When tetragonal Ga₂AsP(112) [zincblende (110)]/orthorhombic YF₃(010) is calculated with r2SCAN+rVV10 with HSE06 band edges, the band offset VBM(Ga₂AsP) − VBM(YF₃) is 5.72 eV and the band offset CBM(Ga₂AsP) − CBM(YF₃) is -2.84 eV.

When orthorhombic CrB(010) on top of tetragonal Ca₄Sb₂O(001) is calculated with r2SCAN+rVV10 (remark: this method failed a lab check: work of separation), the ideal work of separation is 1.67 J/m².

We ran r2SCAN+rVV10 with HSE06 band edges on I4/mmm Na4OI2(001) on Imm2 SrSi6N8(100) and found that its band offset VBM(Na₄OI₂) − VBM(SrSi₆N₈) is 0.460 eV and its band offset CBM(Na₄OI₂) − CBM(SrSi₆N₈) is -0.256 eV.

We ran r2SCAN+rVV10 with HSE06 band edges on cubic CsPbCl₃(110)/cubic InP(110) and found that its band offset VBM(CsPbCl₃) − VBM(InP) is -0.319 eV and its band offset CBM(CsPbCl₃) − CBM(InP) is -0.149 eV.

When P21/c Ca3WO6(001) on Cm InGa3N4(010) [wurtzite (11-20)] is calculated with r2SCAN+rVV10 with HSE06 band edges, the band offset VBM(Ca₃WO₆) − VBM(InGa₃N₄) is -2.35 eV and the band offset CBM(Ca₃WO₆) − CBM(InGa₃N₄) is 0.0825 eV.

When cubic BeSe(110) on top of trigonal Rb₂PtC₂(101̄0) is calculated with r2SCAN+rVV10, the ideal work of separation is 0.215 J/m², the minimum atom–atom distance between film and substrate is 3.50 Å and the interfacial dipole is 1.15 eV.

We ran r2SCAN+rVV10 on the Ru(0001)–MgAl₂O₄(001) interface and found that its interfacial separation is 2.36 Å.

We ran r2SCAN+rVV10 on tetragonal NbP(101) on top of cubic CdSe(110) (remark: this method failed a lab check: work of separation) and found that its ideal work of separation is 1.67 J/m².

When cubic CaO(100)/cubic LiBr(100) is calculated with r2SCAN+rVV10 with HSE06 band edges, the band offset VBM(CaO) − VBM(LiBr) is 1.14 eV and the band offset CBM(CaO) − CBM(LiBr) is 0.324 eV.

When tetragonal SrS₂(001)/cubic PbSe(100) is calculated with r2SCAN+rVV10 with HSE06 band edges, the band offset VBM(SrS₂) − VBM(PbSe) is 0.507 eV and the band offset CBM(SrS₂) − CBM(PbSe) is 2.57 eV.

We ran r²SCAN on intermetallic Y₅Pb₃ in P6₃/mcm, #193 and found that its modulus of rigidity is 44 GPa and its elastic modulus is 107 GPa.

When a vertical HfNCl/PtTe₂ heterostructure of monolayers is calculated with r2SCAN+rVV10 with HSE06 band edges (remark: this method failed a lab check: barrier for holes), the band offset VBM(PtTe₂) − VBM(HfNCl) is 2.99 eV.

We ran r2SCAN+rVV10 on hexagonal Ta₂AlC(0001) on top of hexagonal Ru(0001) and found that its ideal work of separation is 6.16 J/m², its minimum atom–atom distance between film and substrate is 2.52 Å and its CPD is -0.0465 eV.

We ran r2SCAN+rVV10 with HSE06 band edges on the Cu₃Au(111)/ML WSe₂ contact (remark: this method failed a lab check: a barrier's change between two contacts, against spectra) and found that its n-type Schottky barrier height is 0.729 eV and its p-type Schottky barrier height is 1.02 eV.

We ran r2SCAN+rVV10 on a vertical MoSTe/PtSSe heterostructure of monolayers and found that its adhesion energy is 16.1 meV/Å^2, its interlayer spacing is 3.71 Å and its interfacial dipole is -0.139 eV.

When a K/CdZnTe₂(110) stack is calculated with r2SCAN with HSE06 band edges (remark: this method failed a lab check: a barrier's change between two contacts on one III–V crystal; this method failed a lab check: a barrier's change between two nitrides or other such compounds on Si or Ge), the n-type Schottky barrier height is 0.145 eV and the p-type Schottky barrier height is 1.33 eV.